Simulation summary

| Compound | Case | Functional | Remark | Result |
|---|---|---|---|---|
| CH2CHC(ads) → CHCHC(ads) + H(ads) on ε-TaN(10-11) (N termination) | - | rev-vdW-DF2 | not checked against measurements | surface reaction energy ΔE, each adsorbate in its own cell -0.25 eV |
| Si0.5Ge0.5(100)-(2×1):Cl (1 Cl per dimer atom) | reaction Cl* + Ge2H6 → H* + GeH2(GeH3)Cl, 1.22 nm² surface unit cell | ωB97M-V//r2SCAN+rVV10 with a CCSD(T) cluster correction | not checked against measurements; one random arrangement of the alloy | adsorbed-product state energy with respect to the isolated reactants -0.14 eV; energy of the separated products relative to the separated reactants 0.22 eV; byproduct desorption energy, E_des 0.36 eV |
| SiH2I* → SiHI* + H* on the Si-terminated tetragonal WSi2(112) surface | - | r2SCAN+rVV10//rev-vdW-DF2 | not checked against measurements | surface reaction energy ΔE, each adsorbate in its own cell -0.59 eV |
| SiO2 in the amorphous state | reaction Si-O + CH3OH → Si-OCH3 + H-O of one molecule with one Si-O bond, local geometry of one site selected for a low transition state: Si–O 1.63 Å, Si–O–Si 125°, 4 O nearest neighbours at the attacked Si, 2 Si at the leaving O | r2SCAN+rVV10 | this method missed its lab check on reaction energies; a learned potential made the glass | net reaction energy E_rxn (reference: molecule in vacuum and empty glass matrix, negative values favorable) -0.72 eV |
| transfer of one chlorine atom from adsorbed Mo(NH)Cl3 to the Mo/N-terminated β-Mo2N(001) surface to leave adsorbed Mo(NH)Cl2 | - | rev-vdW-DF2 | this method puts whole depositions too far uphill; the program warned about an electronic state | surface reaction energy ΔE, each adsorbate in its own cell 0.19 eV |
| COOH* dissociation to CO2* + H* on O/Ru(0001) with 11.8 O atoms/nm² | 1.02 nm² surface supercell | r2SCAN+rVV10//rev-vdW-DF2 | not checked against measurements | surface reaction energy ΔE, each adsorbate in its own cell -0.06 eV |
| the reaction CH3CH2C* → CH3CHC* + H* on Si-terminated PtSi(011) (axes b < a < c) | - | optB88-vdW//rev-vdW-DF2 | not checked against measurements; the surface itself rearranges | surface reaction energy ΔE, each adsorbate in its own cell -0.24 eV |
| CH3N* dissociation to CH3* + N* over the Ru/Si-terminated CsCl-type RuSi(110) slab | - | rev-vdW-DF2 | not checked against measurements | surface reaction energy ΔE, each adsorbate in its own cell 0.78 eV |
| the reaction ring-C6* → chain-C6* on Al/Ir-terminated IrAl(110) | chain-C6: a chain of bare carbon atoms, ring-C6: a ring of bare carbon atoms | optB88-vdW//rev-vdW-DF2 | not checked against measurements | surface reaction energy ΔE, each adsorbate in its own cell -0.86 eV |
| conversion of Ti(CH3CH(CH2)CH3)Br3* + H* to TiBr3* + CH3CH(CH3)CH3* over the Al-terminated (110) surface of Al3Ti | - | r2SCAN+rVV10//rev-vdW-DF2 | this method puts whole depositions too far uphill; may include the slab's own magnetism; the program warned about an electronic state | surface reaction energy ΔE, each adsorbate in its own cell -0.54 eV |
| bare Si(100)-p(2×2), buckled-dimer reconstruction | reaction Hf(NEtMe)4 → Hf(NEtMe)3* + NEtMe* (dissociative adsorption), surface cell area 1.18 nm² | rev-vdW-DF2//r2SCAN+rVV10 | not checked against measurements; other bonds change too | E(product) − E(separated reactants) -3.36 eV |
| CH3CHC* → CH2CHC* + H* on the Si-terminated NiSi2(111) surface | - | RPBE//rev-vdW-DF2 | not checked against measurements | surface reaction energy ΔE, each adsorbate in its own cell 0.13 eV |
| the reaction Al(CH3)(Cp)* → Al(Cp)* + CH3* on Al-terminated RuAl(100) | - | rev-vdW-DF2 | this method puts whole depositions too far uphill | surface reaction energy ΔE, each adsorbate in its own cell 0.49 eV |
| dissociation of SiCl2I* into SiClI* and Cl* on the Si-terminated TiSi(210) surface (lattice parameters b < c < a) | - | rev-vdW-DF2 | not checked against measurements | surface reaction energy ΔE, each adsorbate in its own cell -0.18 eV |
| splitting of chemisorbed or physisorbed Si(CH3)2(CHCH2) into Si(CH3)(CHCH2)* + CH3* on aluminum-terminated θ-CuAl2(001) | - | rev-vdW-DF2 | not checked against measurements | surface reaction energy ΔE, each adsorbate in its own cell 0.02 eV |
| the reaction SiF2N(CH3)2* → N(CH3)2* + SiF2* on Si-terminated Mo3Si(110) | - | RPBE//rev-vdW-DF2 | not checked against measurements | surface reaction energy ΔE, each adsorbate in its own cell 0.61 eV |